pristine ruthenium (0001) substrate, C atom (in C5H4; bonded to H and 2 C, and to Ru of the surface; C-C 1.47 to 1.48 Å, C-surface Ru 2.10 Å; one of 2 alike) of the adsorbed product of the step C5H5* → C5H4* + H* (earlier: Cp is adsorbed alone), coverage 0.99 per nm² by r2SCAN ΔSCF on r2SCAN+rVV10 geometries (remark: its lab check passed, but had no case like this; the product may have lower forms) => C 1s core-level binding energy relative to EF (calibrated against one experimental peak) 283.63 eV
otherwise H-covered AlN(0001)-2×2 with N adatoms, reaction NH2* + H* → NH3(g) (recombinative desorption) at an adatom and the nearest rest atom (N-H and Al-NH2), 1.00 nm² cell by HSE06-D3(BJ)//r2SCAN+rVV10 (remark: its k-points omit Γ, so the gap may be too wide) => lowest unoccupied energy level of the product slab with respect to vacuum, without any gaseous by-product -2.48 eV
tetragonal rutile O2Sn, Co_Sn center, with the pure elements as reservoirs by r2SCAN with HSE06 band edges (remark: not checked against measurements) => E_form (EF at midgap) 3.47 eV, lowest-formation-energy charge state at midgap 0.00 e
Cl⁻ production by DEA to gas-phase HfCl(OH)2 with Hf(OH)2 as the neutral fragment by ωB97M-V//ωB97X-D3(BJ) (remark: not checked against measurements) => thermochemical threshold Eth(0 K) 1.45 eV
cleavage of one O atom from adsorbed CH2C(O)CHCC to form CH2CCHCC* and O* on the Sc/Si termination of ScSi(010) (axes chosen so that c < a < b) by harmonic transition-state theory on rev-vdW-DF2 (remark: this method missed its lab check on barriers; the program warned about an electronic state) => log10 of the reverse rate coefficient in s⁻¹ per surface site at 300 °C, for unit coverages of the reacting species 0.9
pristine tungsten (110) substrate, surface W atom (bonded to 10 W, and to O and C of the adsorbate; level with the adsorbate-free surface's top heavy atom; one of 3 alike) beside the adsorbed product of the step W(CO)6 → W(CO)5* + CO*, coverage 0.88 per nm² by PBEsol ΔSCF on r2SCAN+rVV10 geometries (remark: its lab check passed, but had no case like this; the product may have lower forms) => W 4f7/2 core-level binding energy relative to EF (calibrated against one experimental peak) 31.44 eV, W 4f7/2 BE shift from the substrate signal 0.05 eV
theta-Al2O3 [No. 12], Mg_Al center, in its lowest form at each charge by hybrid DFT (HSE06) (remark: not checked against measurements) => Ω_rel for q = +1 with EF at the valence-band maximum 7.4 Å3, relaxation volume of the defect with charge +1, electron chemical potential at the CBM 14.7 Å3
amorphous InGaZnO4 bearing 6.9 OH groups per square nanometer, S atom (in SH; bonded to H, and to Zn of the surface; accepting 2 H bonds from O, donating an H bond to O) of reacted H2S (split into SH (on Zn) and H (on O)), coverage 0.86 per nm² by PBEsol ΔSCF on r2SCAN+rVV10 geometries (remark: not checked against measurements; one small patch, and a learned potential made the glass; the surface is metastable, as it has a lower form; other products may be lower) => EB(S 2p3/2) − EB(S 2p3/2 of S bonded to 2 H in gas-phase H2S) -3.61 eV
Ta(N(CH3)2)3(NH2) adsorbed on N-terminated ε-TaN(10-11) by r2SCAN+rVV10//rev-vdW-DF2 (remark: the same calculation in rev-vdW-DF2 missed its lab check) => ΔEf [Ta(s), CH4(g), NH3(g), H2(g) reference] 0.47 eV
Si0.5Ge0.5(100)-(2×1), with one H on each dimer atom, reaction Si-H* + SiH2Cl2 → Si-SiH2Cl* + HCl (ligand exchange on a hydrogen-ended surface), 1.22 nm² cell by RPBE//r2SCAN+rVV10 (remark: not checked against measurements; one random arrangement of the alloy) => reactant adsorption energy (negative if bound) 0.27 eV, net reaction energy including product desorption, from separated reactants to separated products 0.80 eV, reaction energy ΔE, separated reactants → adsorbed products (before desorption) 1.12 eV, energy required to desorb the gaseous product -0.33 eV
N2 adsorbed on the Al-terminated θ-CuAl2(001) surface by detailed balance with unit sticking on optB88-vdW//rev-vdW-DF2 (remark: the same calculation in rev-vdW-DF2 missed its lab check on binding energies; the surface itself rearranges) => common logarithm of the desorption rate coefficient k_des in s⁻¹ at 200 °C 10.4, common logarithm of the desorption rate coefficient k_des in s⁻¹ at 300 °C 11.5, common logarithm of the desorption rate coefficient k_des in s⁻¹ at 400 °C 12.2
AlCo [No. 221], boron trapped by the cobalt vacancy, B next to 8 Al and 6 Co by DFT (r2SCAN) (remark: run without spin, though r2SCAN would give the crystal moments) => nearest B–Al separation 2.41 Å, nearest B–Co separation 2.84 Å, off-center displacement of B from the vacancy at the nearest ideal Co site 0.00 Å
amorphous HfO2 surface bearing 6.7 OH groups per nm², reaction O-[C5H13O2Si]* + Hf(NEtMe)4 → O-Hf(NEtMe)3* + [C5H13O2Si]NEtMe* (Hf(NEtMe)4 = tetrakis(ethylmethylamido)hafnium) at a full inhibitor layer of trimethoxy(propyl)silane (bound by Si(nPr)(OMe)3 + H* → SiC5H13O2* + CH4O; 2.5 per nm²), less one molecule per cell,, 1.19 nm² cell by r2SCAN+rVV10 (remark: an unconfirmed saddle; one patch of a glass that a learned potential made) => Bader net atomic charge of the reacting O at the saddle point -1.35 e, Bader net atomic charge of the reacting Si at the saddle point 3.12 e, Bader net atomic charge of the reacting Hf at the saddle point 2.48 e, Bader net atomic charge of the reacting N at the saddle point -1.52 e
non-crystalline SiOCN with 11 atom % H (represented by Si40O40N18C10H14), reaction Si-C + H2O → Si-OH + H-C of one molecule with one Si-C bond, at one 1.86 Å bond picked as typical, with the attacked Si bonded to 2 O, 1 N and 1 C, and the leaving C to 2 H and 2 Si at angles of 109°, 110° and 112° to the bond, in the product by r2SCAN+rVV10 (remark: the glass is a bond-switching model) => r(Si_attacked–C_leaving) 3.12 Å, Si–O distance (attacked atom to the molecule's O) 1.63 Å, O(molecule)–H(transferred) distance 2.13 Å, leaving C–transferred H separation 1.08 Å
NTa2 [No. 162], vacancy-assisted Mn migration, on Ta's site, paired with a vacancy of Ta by DFT (r2SCAN) => Bader charge on Mn at the saddle point 0.47 e, μ(Mn) at the transition state 2.77 Bohr magnetons, transition-state relaxation volume -5.4 Å3, minimum Mn-N distance at the transition state 2.04 Å, minimum Mn-Ta distance at the transition state 2.54 Å
Ga2La [No. 191], r2SCAN structure by r2SCAN + Boltzmann transport with a constant relaxation time (remark: this method missed its lab check on Hall coefficients for a constant mean free path; the lattice has imaginary phonons at 295 K in one or more functionals; a component's sign depends on the scattering that is assumed) => low-field ordinary Hall constant at 295 K for a field applied along the a direction (positive if hole-like) 3.29 ×10⁻¹⁰ m³/C, ordinary Hall coefficient R0 in the low-field limit (T = 295 K, H ∥ c, negative for electrons) 2.27 ×10⁻¹⁰ m³/C, ordinary Hall effect (OHE) coefficient averaged over orientations at 295 K (weak field, negative for electrons) 2.95 ×10⁻¹⁰ m³/C
reaction SnHI3(g) + e⁻ → SnHI2⁻(g) + I(g) by CCSD(T)//ωB97X-D3(BJ) (remark: not checked against measurements) => thermochemical threshold Eth(0 K) -0.91 eV
dissociative (e,2e) reaction of gas-phase COBr2 leading to neutral COBr and the Br⁺ ion by CCSD(T)//ωB97X-D3(BJ) (remark: not checked against measurements) => thermochemical threshold Eth(0 K) 13.98 eV
Al(CH3CH(CH2)CH3)Cl2 on the Al/Rh-terminated RhAl(110) surface by detailed balance with unit sticking on optB88-vdW//rev-vdW-DF2 (remark: the same calculation in rev-vdW-DF2 missed its lab check on binding energies) => common logarithm of the desorption rate coefficient k_des in s⁻¹ at 200 °C -3.7, common logarithm of the desorption rate coefficient k_des in s⁻¹ at 300 °C 0.1, common logarithm of the desorption rate coefficient k_des in s⁻¹ at 400 °C 2.7
PFO(ads) → PO(ads) + F(ads) on the Mo(110) surface by optB88-vdW//rev-vdW-DF2 (remark: the same calculation in rev-vdW-DF2 missed its lab check) => activation barrier relative to the adsorbed reactant 0.55 eV
splitting of a free CClBrI2 molecule into neutral CClBrI and I fragments by B2GP-PLYP-D3(BJ)//ωB97X-D3(BJ) (remark: not checked against measurements) => BDE(0 K) 1.65 eV
AsIn, P_As center by hybrid DFT (HSE06) (remark: this method missed its lab check) => sole stable charge state 0.00 e
thermal ALD of CoSi on Co/Si-terminated CoSi(100) using Co(CO)3(NO) and then SiH4, doses: 10 Pa for 2 s then 100 Pa for 10 s, with 5 s purges by a mean-field microkinetic model on r2SCAN+rVV10//rev-vdW-DF2 (worse than guessing on published processes) (remark: this model missed its lab check; growth from the precursor alone may be false; the model has no sink for the precursor's carbon, so any that stays limits growth; saturation is unsure, as dense layers rebuild the surface; the slab's lower magnetic state isn't used; self-limited growth, off the film's composition, with solid SiO2 favoured; the amount may depend on the film's assumed reach; the precursor alone deposits more if its residues can form a compound) => net Co deposition per ALD cycle at 300 °C 29 atoms/nm², net Si deposition per ALD cycle at 300 °C 59 atoms/nm²
V_O + 2 H near the a-HfO2/a-InGaZn4O7 interface, 5.4 Å into the amorphous HfO2 from interface 1 by HISS (remark: one site in one model; shallow levels aren't counted; the passivant doesn't stay bonded at the defect; the defect moves or rebonds away from this site) => charge state stable throughout the band gap of amorphous InGaZn4O7 4 e